DFT results

According to PBEsol, Sr5S4Se (space group C2/m) (remark: without LO-TO splitting) has a top zone-centre optical mode of 238 cm-1.

At the HSE06 level, a neutral missing Te atom (VTe) (next to 2 Ba and 4 Sr) in tetragonal BaSrTe₂ (space group P4/mmm) (32-atom supercell, referenced to the pure elements) (remark: doubtful: it includes the strain energy of another functional's geometry) shows an E_form of 4.39 eV.

According to PBEsol+DMFT, Fe substituting for Ru in Ba3CaRu2O9 (space group P-3m1) (16.7% Fe) has a maximum dynamically screened moment of a d shell in the paramagnetic state of 2.970 Bohr magnetons and a largest instantaneous d-shell magnetic moment of 3.216 Bohr magnetons.

According to PET-OMAD-S (machine-learned potential), hexagonal ScPdP (space group P6̄2m) has an elastic constant C44 of 75.13 GPa, a Poisson's ratio from the Hill-averaged bulk and shear moduli of 0.280, a longitudinal wave velocity of the polycrystalline aggregate of 5.927 km s⁻¹, a transverse elastic wave velocity in the polycrystal of 3.276 km s⁻¹ and a Θ_D (elastic) of 436.5 K.

According to TM, neutral antisite Si on the Sn sublattice (SiSn) in tetragonal BaPdSnSi₂ (space group I4mm) (25-atom simulation cell) has a density of states within about 0.4 eV of the Fermi energy of 0.358 states/eV per atom.

At the r²SCAN level, Sb substituting for Al (site 1 of 3) in TiAl2 (space group Cmmm) (1 in 24) shows a substitutional energy of 1.09 eV.

At the PET-MAD-S 1.6 (machine-learned potential) level, orthorhombic TaNbW₆ (space group Imm2) shows a ΔH_f of -0.05 eV atom⁻¹.

According to MACE-MPA-0 (machine-learned potential), the (100) surface of MnNi5 (space group Cmmm) (7.0 Å film) has a specific surface energy of 2.77 J m-2.